Computed values

PET-OMat-S (machine-learned potential) run on In₆P₃BiSb₂ (space group #156) finished: minimum optical phonon frequency ω_min at the Γ point (imaginary modes negative) = 20.06 cm^-1
PET-OMat-S (machine-learned potential) run on delta-Pd2Al3 (space group P-3m1), +2% biaxial strain in the (11-20) plane, other dimensions held finished: minimum optical phonon frequency ω_min at the Γ point (imaginary modes negative) = 123.0 cm^-1
r²SCAN+D3(BJ) run on TaZr₂Te₆ (tantalum zirconium telluride) (space group #164) finished: minimum optical phonon frequency ω_min at the Γ point (imaginary modes negative) = 20.40 cm^-1
N12 run on AgCuIn₂Te₄ (silver copper indium telluride) (space group #121), +2% biaxial strain in the (001) plane, other dimensions held finished: minimum optical phonon frequency ω_min at the Γ point (imaginary modes negative) = 42.30 cm^-1
HISS+SOC run on chalcopyrite magnesium germanium phosphide, +2% biaxial strain in the (100) plane, other dimensions held finished: minimum optical phonon frequency ω_min at the Γ point (imaginary modes negative) = 127.7 cm^-1
PET-OMat-S (machine-learned potential) run on Y₂AlSi₂ (yttrium aluminum silicide) (space group #71) finished: minimum optical phonon frequency ω_min at the Γ point (imaginary modes negative) = 125.6 cm^-1
PET-OMat-S (machine-learned potential) run on K₂Mg₃SnP₄ (potassium magnesium tin phosphide) (space group #21) finished: minimum optical phonon frequency ω_min at the Γ point (imaginary modes negative) = 43.19 cm^-1, orientation-averaged phonon thermal conductivity at 300 K = 0.969 W/(m K), κl,avg (300 K, no isotope scattering) = 0.980 W/(m K)
r2SCAN meta-GGA run on intermetallic TaMoPd₁₀ (space group #12) finished: minimum optical phonon frequency ω_min at the Γ point (imaginary modes negative) = 72.57 cm^-1
DFT (PBEsol) run on CaInN (space group P4/nmm) finished: minimum optical phonon frequency ω_min at the Γ point (imaginary modes negative) = 104.6 cm^-1
MACE-MPA-0 (machine-learned potential) run on Na2HfWO6 (space group R-3) finished: minimum optical phonon frequency ω_min at the Γ point (imaginary modes negative) = 39.79 cm^-1
r2SCAN meta-GGA run on intermetallic LaNb₂Ru₃ (space group #123), +1.6% biaxial strain in the (100) plane finished: minimum optical phonon frequency ω_min at the Γ point (imaginary modes negative) = 56.25 cm^-1
rVV10 run on Sr₂ZnI₆ (strontium zinc iodide) (space group #12) finished: minimum optical phonon frequency ω_min at the Γ point (imaginary modes negative) = -68.83 cm^-1